Calculated properties

r2SCAN (VASP, on a learned potential's structure, coarse mesh) gives a Σ11(113) grain boundary in Rh with S for its roomy atom an energy of segregation per defect of -0.958 eV and a grain boundary formation energy of -0.788 J m-2.
PET-MAD (a learned potential) gives a Σ19(116) grain boundary in Mo with O in hole 1 and O in hole 2 and O for its tight atom an energy of segregation per defect of -2.34 eV and an excess volume per unit grain boundary area of 0.777 Å.
PET-MAD (a learned potential) gives a Σ9(221) grain boundary in Ir with H in hole 1 and its roomy atom taken out an energy of segregation per defect of -1.06 eV, a grain boundary formation energy of 0.797 J m-2 and an excess volume per unit grain boundary area of 0.491 Å.
PET-MAD (a learned potential) predicts that Ir Σ3(112) with substitutional P at the compressed GB site has an energy of segregation per defect of -0.342 eV and an excess volume per unit grain boundary area of 1.00 Å.
PET-MAD (a learned potential, grain ang: 16, relaxed ang: 12) gives a (11$\bar{2}$3) grain boundary in Ru with interstitial O at site 1 an energy of segregation per defect of -1.74 eV, a grain boundary formation energy of 0.6 J m-2 and an excess volume per unit grain boundary area of 0.421 Å.
PET-MAD (a learned potential) predicts that a Σ3(112) grain boundary in W with B at interstitial site 1 has an energy of segregation per defect of -1.79 eV, a grain boundary formation energy of -1.60 J m-2 and an excess volume per unit grain boundary area of 0.506 Å.
PET-MAD (a learned potential) predicts that a Σ = 13 (510) copper grain boundary with S in place of the tightly packed Cu atom and O in place of the loosely packed one has an energy of segregation per defect of -0.771 eV and an excess volume per unit grain boundary area of 1.14 Å.
PET-MAD (a learned potential) gives the S–O co-doped Σ13(510) boundary of molybdenum (S in interstice 1, O in interstice 2) an energy of segregation per defect of -2.61 eV and an excess volume per unit grain boundary area of 0.688 Å.
PET-MAD (a learned potential) predicts that a Σ9(221) grain boundary in Ir with S for its roomy atom and Cl for its tight atom has an energy of segregation per defect of -2.07 eV and an excess volume per unit grain boundary area of 2.04 Å.
PET-MAD (a learned potential) gives a Σ9(221) copper bicrystal with a substitutional sulfur impurity at the small-volume boundary site an energy of segregation per defect of -0.242 eV, a grain boundary formation energy of 0.673 J m-2 and an excess volume per unit grain boundary area of 1.03 Å.
PET-MAD (a learned potential) predicts that a (10$\bar{1}$3) grain boundary in Ru with C at interstitial site 1, in a 2-fold supercell has an energy of segregation per defect of -1.28 eV and an excess volume per unit grain boundary area of 0.190 Å.
PET-MAD (a learned potential) predicts that a (10$\bar{1}$1) grain boundary in Ru with interstitial F at site 1 has an energy of segregation per defect of -1.04 eV, a grain boundary formation energy of -0.865 J m-2 and an excess volume per unit grain boundary area of 0.847 Å.
LDA (Quantum ESPRESSO, on a learned potential's structure) predicts that a Σ9(221) grain boundary in Cu with C in hole 1 and C for its roomy atom and S for its tight atom has an energy of segregation per defect of -1.07 eV and a grain boundary formation energy of -1.83 J m-2.
LDA (Quantum ESPRESSO, on a learned potential's structure, mesh ang: 48) predicts that the Σ11(113) boundary of copper with O solute in interstice 1 has an energy of segregation per defect of -0.671 eV and a grain boundary formation energy of -0.664 J m-2.
PET-MAD (a learned potential, grain ang: 16, relaxed ang: 12) predicts that a Σ3(112) grain boundary in Ir with H in hole 1 and Si for its tight atom has an energy of segregation per defect of -0.289 eV and an excess volume per unit grain boundary area of 0.979 Å.
LDA (Quantum ESPRESSO, on a learned potential's structure) gives a Σ5(310) grain boundary in Mo with S in hole 3 an energy of segregation per defect of -2.55 eV and a grain boundary formation energy of -0.887 J m-2.
r2SCAN gives a (10$\bar{1}$1) ruthenium grain boundary with the atom at its small-volume site removed an energy of segregation per defect of -1.50 eV, a grain boundary formation energy of 2.16 J m-2, an excess volume per unit grain boundary area of 0.411 Å and an area-specific resistance of 0.5855 fΩ m².
PET-MAD (a learned potential) gives W Σ5(310) GB + S_i (site 1, ×4 cell) an energy of segregation per defect of -3.35 eV and an excess volume per unit grain boundary area of 0.433 Å.
r2SCAN gives a (11$\bar{2}$1) boundary between ruthenium grains with C inserted in cavity 1 and B in cavity 2 an energy of segregation per defect of -0.418 eV, a grain boundary formation energy of 0.381 J m-2, an excess volume per unit grain boundary area of 0.655 Å and an area-specific resistance of 0.947 fΩ m².
r2SCAN predicts that the C-segregated Σ11(332) GB of Cu (2× cell, interstitial position 1) has an energy of segregation per defect of -1.03 eV and an excess volume per unit grain boundary area of 0.267 Å.
PET-MAD (a learned potential) predicts that a Σ19(116) grain boundary in Mo, second form, with its tight atom taken out, in a 2-fold cell has an energy of segregation per defect of -1.85 eV, a grain boundary formation energy of 2.29 J m-2 and an excess volume per unit grain boundary area of 0.142 Å.
r2SCAN gives a (10$\bar{1}$4) grain boundary in Ru with S substituted at both the large- and small-volume sites an energy of segregation per defect of -2.24 eV, a grain boundary formation energy of -0.744 J m-2, an excess volume per unit grain boundary area of 1.16 Å and an area-specific resistance of 0.9945 fΩ m².
PET-MAD (a learned potential) gives the Σ5(310) GB of Mo co-doped with O and C at interstitial positions 1 and 2, respectively, with another C replacing Mo at the compressed site an energy of segregation per defect of -1.09 eV and an excess volume per unit grain boundary area of 1.23 Å.
PET-MAD (a learned potential) predicts that a Σ5(310) grain boundary in Cu with C in hole 1 and O for its roomy atom, in a 2-fold cell has an energy of segregation per defect of -0.485 eV, a grain boundary formation energy of 0.565 J m-2 and an excess volume per unit grain boundary area of 0.824 Å.